Simulation summary

r2SCAN, Reuss's bound at 300 K run on Na3N in Pnma finished: Reuss bulk modulus K_R at 300 K (r2SCAN) = 17.8 GPa
r2SCAN+rVV10 run on hexagonal In2GeSe4 in P63mc finished: formation energy per atom = -0.52 eV atom⁻¹
hybrid DFT (HSE06) run on monoclinic Cu2CdSiTe2S2 in C2 finished: a-axis lattice thermal conductivity at 300 K (BTE, HSE06) = 3.22 W m-1 K-1, κ_ph,b (300 K, HSE06 BTE) = 3.62 W m-1 K-1, BTE-predicted c-direction phonon thermal conductivity κ_ph at 300 K in HSE06 = 3.65 W m-1 K-1, phonon mean free path at 50% cumulative lattice thermal conductivity at 300 K (BTE, HSE06) = 127.6 nm, average lattice thermal conductivity without isotope scattering at 300 K from the Boltzmann transport equation using HSE06 = 3.51 W m-1 K-1, 4-phonon scattering normalised by total scattering for heat-transporting modes at 300 K (phonon Boltzmann equation, HSE06 hybrid DFT) = 13.5 %
Kwant, on bands from HSE06 with spin-orbit coupling run on orthorhombic MgGaSbSe in Pmn21, donors: 5, acceptors: 5, bias: 0.3 finished: tunnelling current density under 0.3 V reverse bias = 4.2 log₁₀ of A/cm², zero-bias tunnelling resistance-area product R_0A = -3.5 log₁₀ of Ω cm², peak tunnelling current density under forward bias = 1.6 log₁₀ of A/cm²
hybrid DFT (HSE06) run on As2O5 in P41212 finished: magnetic moment = 0.00 μB/atom
derived from AMSET without the carriers' screening of phonons (r2SCAN's bands fitted to HSE06's, with spin-orbit coupling), and from the phonons' Boltzmann equation (r2SCAN+rVV10) run on tetragonal Ag2MgGeTe4 in I-4, temperature: 300 finished: dimensionless figure of merit at 900 K, optimised over electron concentration, with the phonon thermal conductivity scaled from 300 K = 2.32
Boltzmann equation in PET-MAD, on a structure that the potential relaxed and DFT didn't run on InAs in Pbca, temperature: 300, grain: 50 finished: Tr(κ_L)/3 at 300 K (BTE, ML interatomic potential) = 7.16 W m-1 K-1, lattice thermal conductivity (LTC) along the highest-LTC direction, MLFF-based BTE, 300 K = 8.30 W m-1 K-1, lattice thermal conductivity along the least conductive direction at 300 K (BTE, machine-learned potential) = 6.55 W m-1 K-1, ratio of largest to smallest principal lattice thermal conductivity at 300 K from the phonon Boltzmann equation with a machine-learnt potential = 1.27, isotopically pure mean κ_L at 300 K (MLIP, BTE) = 7.17 W m-1 K-1, mean relative phonon linewidth at 300 K (BTE, machine-learning potential) = 1.34 %; vs experiment: InAs (zincblende, F-43m): thermal conductivity = 26 W/(m K) (298 K)
hybrid DFT (HSE06) run on Mo2O3 in R-3c finished: formation energy per atom = -1.70 eV atom⁻¹
DFT (r2SCAN) run on L12 LaPb3 finished: shear modulus of elasticity = 17.8 GPa, Young's modulus = 47.9 GPa
DFT (r2SCAN) run on monoclinic CdZn2O3 in Cc finished: B_0 = 133 GPa
DFT (r2SCAN) run on cubic Ag3Ge2Si3P6 in I-43m, (110)-oriented surface (remark: may be polar) finished: surface energy σ = 1.01 J/m^2
DFT (r2SCAN) run on orthorhombic Y3RuSe2 in Immm, (001)-oriented surface finished: surface energy σ = 0.61 J/m^2
DFT (r2SCAN) run on cubic Ge4NbN7 in F-43m finished: calculated energy band gap = 1.44 eV
HSE06+D3 run on CsZnInAs2 in P42/mmc finished: formation energy per atom = -0.46 eV atom⁻¹
DFT (r2SCAN) run on Li2Ca3Pr3Zn4 in P4/mmm (remark: 4f moments left out; the magnetic order is undecided) finished: maximum magnetic moment on an individual atom = 0.10 μB, volume magnetization μ_0M = 0.01 T, absolute spin polarisation at the Fermi level = 6 %
r2SCAN+rVV10 run on trigonal SiF in P-3m1 finished: volume = 18.1 Å^3/atom